DFT results

PBEsol ΔSCF on r2SCAN+rVV10 geometries run on bare (001) surface of monoclinic HfO₂, surface Hf atom (bonded to 5 O, and to O of the adsorbate; 0.8 Å below the adsorbate-free surface's top heavy atom) beside intact adsorbed H2O, adsorbed at a surface density of 0.95 × 10¹⁴ per cm² (remark: its lab check passed, but had no case like this; the surface is metastable, as it has a lower form; its calibration, in a metal, may not carry over; at best metastable, as a reacted form is lower; less sure for a transition metal in a compound) finished: E_B(Hf 4f7/2) (adsorbate-free surface E_vac = 0, calibrated to one experimental line) = 21.91 eV
r²SCAN run on Zr diffusion along the Σ5(310)[001] STGB in fcc Rh (remark: this method missed its lab check) finished: substitutional Zr energy relative to the most stable Zr site there = 0.00 eV, energy of the Zr interstitial/interstitialcy relative to the lowest-energy Zr configuration there = 0.87 eV